First-principles data

TM predicts that Fe$_{12}$SiGe$_3$ (Pm$\bar{3}$m, no. 221) has a net magnetic moment of 1.3 μB per atom.

LDA gives a (1 1 0)-oriented NiY$_2$F$_8$ surface (C2/m, no. 12) (16.5 Å film) a net magnetic moment of 0.2 μB per atom.

HSE gives a (110) thin film of AlRu$_2$Mo (about 8 Å thick, with Co for the outermost Ru) a net magnetic moment of 0.4 μB per atom.

HSE gives a (1 0 0)-oriented Co$_4$ScSb$_2$ surface (P4$_2$/mnm, no. 136) (7.3 Å film) a net magnetic moment of 1.1 μB per atom.

GGA-PBEsol gives the (110) surface of Pt2Ni8Ga (C2/m) (10.4 Å film) a net magnetic moment of 0.4 μB per atom.

GGA-PBEsol predicts that Co11Si5 (Pm-3m) has a net magnetic moment of 0.7 μB per atom.

PBEsol+SOC gives CoIr$_4$ (R$\bar{3}$m, no. 166) a net magnetic moment of 0.3 μB per atom.

r²SCAN gives a (1 0 0)-oriented FeRu$_3$Sc$_4$ surface (I4/mmm, no. 139) (11.2 Å film) a net magnetic moment of 0.4 μB per atom.

r²SCAN predicts that the (100) surface of Hf2TiGa2 (P4/mbm) (6.9 Å film) has a net magnetic moment of 0.5 μB per atom.

r²SCAN gives Al$_6$Ni$_3$Co$_2$Ru (P2/m, no. 10) a net magnetic moment of 0.1 μB per atom.

SOGGA predicts that a (10$\bar{1}$0) thin film of Al$_6$Ga$_2$Fe (about 12 Å thick (on the ordered crystal's own axes)) has a net magnetic moment of 0.1 μB per atom.

r²SCAN predicts that Ni$_3$Co$_8$ (C2/m, no. 12) has a net magnetic moment of 1.5 μB per atom.